First-principles data

Crystal, Symmetry, System, Theory, Result
Cu2SnSiCl12, P-1, -, r2SCAN, volume 25.3 Å³/atom
TaP, I41md, -1.5% (100) biaxial strain, MACE-MPA-0 (machine-learned potential), "energy relative to the unstrained cell 8.819 meV/atom; mean in-plane stress, positive in tension -6.209 GPa"